Calculated properties

formula  method  remark  result
rhombohedral NaN3(11-20)/cubic ZrOS(110) interface  r²SCAN+rVV10  -  work per unit area to separate the interface into two free surfaces 0.855 J/m2; shortest interfacial contact distance 2.24 angstrom; interfacial dipole shift -1.19 eV
Pd(111) on top of YOF(0001)  r²SCAN+rVV10  this method failed a lab check: a work of adhesion's change between two substrates  reversible work per unit area to separate the interface into two free surfaces 0.600 J/m2; interfacial work of adhesion (bounded above by 2γ of the metal) 0.596 J/m2; contact angle θ 133 deg
face-centered cubic Pt(110)/tetragonal CuAlSe2(110) interface  r²SCAN+rVV10  this method failed a lab check: work of separation  work per unit area to separate the interface into two free surfaces 2.38 J/m2
tetragonal Cu2HgSiTe4(103)/rhombohedral Ba3Nb2O8(01-15) interface  r²SCAN+rVV10  -  work per unit area to separate the interface into two free surfaces 0.798 J/m2; shortest interfacial contact distance 1.63 angstrom; interfacial dipole shift 0.628 eV
rhombohedral RbHoSe2(10-11)/cubic Si(100) interface, coincidence cell 2  r²SCAN+rVV10  -  work per unit area to separate the interface into two free surfaces 0.898 J/m2; shortest interfacial contact distance 2.36 angstrom; interfacial dipole shift -1.97 eV
sillenite-type Bi12SiO20(100)/tetragonal Ba2PbO4(001) interface  r²SCAN+rVV10  -  work per unit area to separate the interface into two free surfaces 1.11 J/m2; shortest interfacial contact distance 2.11 angstrom; interfacial dipole shift 0.812 eV
hexagonal WN(0001)/palmierite-type Sr3V2O8(0001) interface  r²SCAN+rVV10  this method failed a lab check: work of separation  work per unit area to separate the interface into two free surfaces 1.09 J/m2
trigonal SnSe2(0001)/orthorhombic Ag2SeO4(001) interface  r²SCAN+rVV10  -  work per unit area to separate the interface into two free surfaces 0.364 J/m2; shortest interfacial contact distance 2.93 angstrom; interfacial dipole shift -0.585 eV
Pm-3m CsHgF3(110) on Pnma YF3(111)  r²SCAN+rVV10  -  work per unit area to separate the interface into two free surfaces 1.17 J/m2; shortest interfacial contact distance 2.16 angstrom; interfacial dipole shift -0.323 eV
P63/mcm Sc5Si3(10-10) on P63/mmc Cr2AlC(0001)  r²SCAN+rVV10  -  work per unit area to separate the interface into two free surfaces 4.24 J/m2; shortest interfacial contact distance 2.29 angstrom; contact potential difference Φ(Sc5Si3) − Φ(Cr2AlC) -0.0917 eV
cubic AlP(100)/tetragonal Bi2O2Te(112) interface, coincidence cell 3  r²SCAN+rVV10  -  work per unit area to separate the interface into two free surfaces 1.56 J/m2; shortest interfacial contact distance 1.76 angstrom; interfacial dipole shift 0.674 eV
Pmmn Cu3Sn(021) on R-3m Sb(0001)  r²SCAN+rVV10  -  work per unit area to separate the interface into two free surfaces 0.761 J/m2; shortest interfacial contact distance 2.58 angstrom; contact potential difference Φ(Cu3Sn) − Φ(Sb) 0.299 eV
cubic TaN(100)/cubic TiN(100) interface  r²SCAN+rVV10  -  work per unit area to separate the interface into two free surfaces 3.19 J/m2; shortest interfacial contact distance 2.15 angstrom; contact potential difference Φ(TaN) − Φ(TiN) 0.396 eV
trigonal BeF2(10-10)/rhombohedral Al2O3(01-12) interface  r²SCAN+rVV10  -  work per unit area to separate the interface into two free surfaces 2.31 J/m2; shortest interfacial contact distance 1.56 angstrom; interfacial dipole shift 1.12 eV
hexagonal MoSe2(0001)/half-Heusler LiAlSi(110) interface  r²SCAN+rVV10  -  work per unit area to separate the interface into two free surfaces 0.350 J/m2; shortest interfacial contact distance 2.68 angstrom; interfacial dipole shift 0.455 eV
Fm-3m HfC(100) on Amm2 BaTiO3(100)  r²SCAN+rVV10  this method failed a lab check: work of separation  work per unit area to separate the interface into two free surfaces 1.42 J/m2
P63mc CuI(0001)A on P63/mmc WSe2(0001)  r²SCAN+rVV10  -  work per unit area to separate the interface into two free surfaces 0.271 J/m2; shortest interfacial contact distance 2.52 angstrom; interfacial dipole shift 0.845 eV
orthorhombic LaInO3(100)/tetragonal BaWO4(001) interface  r²SCAN+rVV10  -  work per unit area to separate the interface into two free surfaces 0.882 J/m2; shortest interfacial contact distance 2.35 angstrom; interfacial dipole shift 0.304 eV
tetragonal SrMoO4(001)/scheelite-type SrZnF4(001) interface  r²SCAN+rVV10  -  work per unit area to separate the interface into two free surfaces 1.34 J/m2; shortest interfacial contact distance 2.48 angstrom; interfacial dipole shift -0.227 eV
tetragonal CoGa3(001)/cubic BaNbO3(100) interface, coincidence cell 2  r²SCAN+rVV10  -  work per unit area to separate the interface into two free surfaces 2.00 J/m2; shortest interfacial contact distance 1.92 angstrom; contact potential difference Φ(CoGa3) − Φ(BaNbO3) 2.10 eV
I4/mmm Dy2O2Te(103) on P-4m2 AlInAs2(112) [zincblende (110)]  r²SCAN+rVV10  -  work per unit area to separate the interface into two free surfaces 1.04 J/m2; shortest interfacial contact distance 1.84 angstrom; interfacial dipole shift -1.10 eV
Pm-3m FeNi3(111) on I4/mcm CuAl2(110)  r²SCAN+rVV10  -  work per unit area to separate the interface into two free surfaces 4.13 J/m2; shortest interfacial contact distance 2.39 angstrom; contact potential difference Φ(FeNi3) − Φ(CuAl2) 0.733 eV
F-43m ScAuSn(110) on Fm-3m SnTe(110)  r²SCAN+rVV10  -  work per unit area to separate the interface into two free surfaces 1.63 J/m2; shortest interfacial contact distance 2.84 angstrom; interfacial dipole shift -0.0257 eV
NaCl-type NdSb(100)/tetragonal InGaSb2(001) [zincblende (100)] interface  r²SCAN+rVV10  this method failed a lab check: work of separation  work per unit area to separate the interface into two free surfaces 1.04 J/m2